At the r2SCAN+rVV10 level, a rock-salt NbN(100)/HgCdO2(010) junction shows a shortest interatomic distance across the interface of 1.73 angstrom and a dipole potential step across the interface of -1.05 eV.
According to r2SCAN+rVV10, a ZnSe(110)/BaSrTi2O6(100) [perovskite (110)] junction has an interface separation energy of 0.886 J/m², a shortest interatomic distance across the interface of 2.01 angstrom and a dipole potential step across the interface of 1.86 eV.
According to r2SCAN+rVV10, Sn-terminated Ti2SnC(0001) (211 MAX type) covered by Cu(001) has a work of interfacial separation per unit area of 2.52 J/m², an adhesion work (no more than twice the surface energy of the metal) of 2.52 J/m², a contact angle of 75.5 ° and a vertical distance across the interface of 2.32 angstrom.
According to r2SCAN meta-GGA, a film of Pt2Ge on Cd2SeTe(001) has an interfacial energy γ of 0.673 J/m².
According to r2SCAN+rVV10, a Hf2N2S(0001)/SrGd2O4(100) junction has an interface separation energy of 1.15 J/m², a shortest interatomic distance across the interface of 1.99 angstrom and a dipole potential step across the interface of 2.95 eV.
At the r2SCAN+rVV10 level, P213 CoSi(100) on Pbam PbZrO3(001) (remark: this method failed a lab check: work of separation) shows an interface separation energy of 2.14 J/m².
As measured, Pt on TiO2 (rutile) has a Schottky barrier for electrons of 0.5 eV (n-type, in air). According to r2SCAN+rVV10 with HSE06 band edges, TiO2(110) (brookite structure) covered by Pt(111) has a φBn of 0.972 eV.
According to r2SCAN+rVV10 with HSE06 band edges, an AlSb(100)/FeAs2(101) stack has a valence band offset (film relative to the substrate) of 0.265 eV and a conduction band offset (film relative to the substrate) of 0.496 eV.